DFT results

Within transition-state theory on HSE06-D3(BJ)//r2SCAN+rVV10, the reaction RuO4 → RuO4* (with its Ru=O added across a bond of the surface's Si, which opens) on α-cristobalite SiO2(101) surface with 4.9 OCH3 groups per nm² (lateral cell area 1.63 nm², under 10 Pa of gas) (remark: r2SCAN+rVV10 missed its lab check on sticking probabilities; the product can fall back, so it assumes a further step that takes 1 s; the product is barely a minimum; with estimated vibrations) is found to have a log₁₀ of the net reaction rate per surface site (s⁻¹) at 150 °C, side reactions ignored of -34.7, a log₁₀ of the net reaction rate per surface site (s⁻¹) at 250 °C, side reactions ignored of -30.6, a log₁₀ of the net reaction rate per surface site (s⁻¹) at 350 °C, side reactions ignored of -27.9 and a log₁₀ of the net reaction rate per surface site (s⁻¹) at 450 °C, side reactions ignored of -25.9.

Within transition-state theory on rev-vdW-DF2//r2SCAN+rVV10, the reaction [C6H6N]* + GaCl3 → Cl* + [C6H6N]GaCl2 at a full inhibitor layer of aniline (bound by aniline + OH* → C6H6N* + H2O; 4.2 per nm²), less one molecule per cell, on amorphous HfO2 with 6.7 OH/nm² (lateral cell area 1.19 nm², under 10 Pa of gas) (remark: not checked against measurements; from a constrained structure, not a true saddle; in the adsorbed product the ligand only bridges to the surface; one patch of a glass that a learned potential made; with estimated vibrations) is found to have a log₁₀ of the net reaction rate per surface site (s⁻¹) at 150 °C, side reactions ignored of 3.8, a log₁₀ of the net reaction rate per surface site (s⁻¹) at 250 °C, side reactions ignored of 3.0 and a log₁₀ of the net reaction rate per surface site (s⁻¹) at 350 °C, side reactions ignored of 2.5.

The reaction Ru(acac)2(CO)2 → C12H13O6Ru* + H* (by C-H scission, with the H going to the surface's N; Ru(acac)2(CO)2 = bis(acetylacetonato)dicarbonylruthenium) at a full inhibitor layer of aniline (bound by aniline → C6H6N* + ½ H2; 4.5 per nm²), less one molecule per cell, on bare TiN(100) (1.78 nm² cell, gas at 10 Pa) was studied in transition-state theory on rev-vdW-DF2//r2SCAN+rVV10 (remark: not checked against measurements; an unconfirmed saddle; the product can fall back, so it assumes a further step that takes 1 s; with estimated vibrations), where its log₁₀ of the net reaction rate per surface site (s⁻¹) at 150 °C, side reactions ignored equals -33.5, its log₁₀ of the net reaction rate per surface site (s⁻¹) at 250 °C, side reactions ignored equals -30.7 and its log₁₀ of the net reaction rate per surface site (s⁻¹) at 350 °C, side reactions ignored equals -28.7.

Within transition-state theory on rev-vdW-DF2//r2SCAN+rVV10, the reaction Ru(tmm)(CO)3 → C7H5O3Ru* + H* (by C-H scission; Ru(tmm)(CO)3 = tricarbonyl(trimethylenemethane)ruthenium) at a full inhibitor layer of octylphosphonic acid (bound by OctPO3H2 → PC8H18O3* + ½ H2; 5.7 per nm²) on clean ruthenium (0001) surface (lateral cell area 1.57 nm², under 10 Pa of gas) (remark: not checked against measurements; an inhibitor lifts off the surface, over an unknown barrier; from a constrained structure, not a true saddle; includes a rearrangement of the surface; the final products' energy is unknown; the inhibitors move aside, over an unknown barrier; with estimated vibrations) is found to have a log₁₀ of the net reaction rate per surface site (s⁻¹) at 150 °C, side reactions ignored of -100.3, a log₁₀ of the net reaction rate per surface site (s⁻¹) at 250 °C, side reactions ignored of -81.4 and a log₁₀ of the net reaction rate per surface site (s⁻¹) at 350 °C, side reactions ignored of -68.5.